Calculated properties

interstitial Ir atom in OSG (SiCOH) with two methyl groups per three Si atoms, average of the lowest-energy sites of the cells by PBEsol on r²SCAN geometries (remark: not checked against measurements; the glass is a bond-switching model; inside a band) -> transition level above valence band (+2/+1) -0.68 eV
beta-Si3N4 in P63/m, Si on N's site next to a vacancy of N, on the N site with 3 Si neighbours at a mean 1.73 Å and the N site with 3 Si neighbours at a mean 1.74 Å, net spin 1 μB at charge +1 and 0 μB at charge 0, in a metastable form at charge +1 by HSE06 -> transition level above valence band (+1/0) 1.45 eV, transition level below conduction band (+1/0) 4.32 eV
zincblende BAs, vacant As site, global-minimum configuration found for each charge state by r2SCAN (remark: the same atoms are lower as another defect; the spin is unsure; not checked against measurements) -> transition level above valence band (0/-1) 0.77 eV, pressure coefficient of the transition level's height above the valence band (0/-1) -3 meV/GPa, pressure coefficient of the transition level's depth below the conduction band (0/-1) -4 meV/GPa
adatom of Pd on free-standing pentagonal monolayer PdSe2 by rev-vdW-DF2 (remark: such values missed their lab check) -> transition level above valence band (+1/0) -0.26 eV, transition level below conduction band (+1/0) 1.65 eV, transition level relative to the vacuum level (+1/0) -5.86 eV, transition level above valence band (0/-1) 1.19 eV, transition level below conduction band (0/-1) 0.20 eV, transition level relative to the vacuum level (0/-1) -4.41 eV
InSb-I, Sn atom occupying an In lattice site by DD-RSH-CAM + a hydrogenic model with r²SCAN's band mass (remark: an unsure finite-size correction; spin-orbit coupling matters here, and is left out; this method missed its lab check) -> transition level above valence band (+1/0) 0.44 eV, transition level below conduction band (+1/0) 0.00 eV
additional ruthenium atom in the amorphous Ga2O3 matrix, average of the lowest-energy sites of the cells by HSE06 on r²SCAN geometries (remark: not checked against measurements; a learned potential made the glass; charge or spin leaves the guest in some cells; an electronic state is unsure; a charge between them is left out, as it didn't stay on the guest) -> transition level above valence band (+1/-1) 3.71 eV
α-As2Se3, Ge atom occupying an As lattice site, Wyckoff position 4e, coordinated by 3 Se at 2.42 Å on average by HSE06 (remark: not checked against measurements) -> transition level above valence band (+1/-1) 0.83 eV, transition level below conduction band (+1/-1) 1.23 eV
hydrogen atom replacing sulfur in a free-standing 1T-SnS2 monolayer by rev-vdW-DF2 (remark: such values missed their lab check) -> transition level above valence band (+1/0) 1.09 eV, transition level below conduction band (+1/0) 0.39 eV, transition level relative to the vacuum level (+1/0) -5.85 eV, transition level above valence band (0/-1) 1.58 eV, transition level below conduction band (0/-1) -0.10 eV, transition level relative to the vacuum level (0/-1) -5.36 eV